{"formula": "Mo3Si", "sg": "Pm-3n", "case": "F_i migration", "xc": "r²SCAN+rVV10 on rescaled r²SCAN geometries", "remark": "not checked against measurements", "migration barrier for 3D diffusion without ZPE correction [eV]": 0.38, "activation energy for three-dimensional migration including r2SCAN zero-point energy [eV]": 0.36}
{"formula": "non-crystalline In–Ga–Zn oxide with [In]:[Ga]:[Zn] = 3:1:1", "case": "O atom (bonded to 1 In and 3 Zn; 2.66 Å from the defect) at an O vacancy holding one H (charge +1; as H on metal; the missing O was bonded to 1 In and 3 Zn; nearest metals In at 2.0 Å, Zn at 2.1 Å, Zn at 2.2 Å, Zn at 2.7 Å and Zn at 3.2 Å)", "xc": "r2SCAN meta-GGA", "remark": "not checked against measurements; a learned potential made the glass; without the cell's charged background, about 0.2 eV higher per unit of positive charge; with the core hole its sign may differ", "initial-state chemical shift of the O 1s binding energy from its mean in the defect-free film [eV]": 0.22, "O 1s binding energy shift in the initial-state approximation, relative to the same atom without the defect [eV]": 0.40}
{"formula": "the gas-phase ligand exchange Ir(EtCp)(cod) + Al(CH3)3 → Ir(CH3)(cod) + Al(EtCp)(CH3)2", "case": "cod: 1,5-cyclooctadiene", "xc": "ωB97M-V//ωB97X-D3(BJ)", "quantum tunnelling correction factor at 100 °C from the Eckart model for the highest transition state": 1, "quantum tunnelling correction factor at 200 °C from the Eckart model for the highest transition state": 1, "quantum tunnelling correction factor at 300 °C from the Eckart model for the highest transition state": 1, "quantum tunnelling correction factor at 400 °C from the Eckart model for the highest transition state": 1}
{"formula": "H3O⁺-promoted acid hydrolysis of the Si–N bond at the Si(OH)2-NH unit of the silicon nitride model ring Si(OH)2NH(SiH2NH)2 in water", "case": "with 3 extra explicit water molecules and 1 M etchant, via an associative route", "xc": "r²SCAN-D4/SMD//B3LYP-D4", "remark": "this method missed its lab check; ωB97M-V's Si-N barriers are far below those from measured etch rates", "overall free-energy barrier ΔG‡ (25 °C, largest climb from the reactants or any earlier minimum) [kJ mol⁻¹]": 37.0, "base-10 logarithm of the per-bond Eyring rate in s⁻¹ at 25 °C and an etchant concentration of 1 mol L⁻¹": 6.3}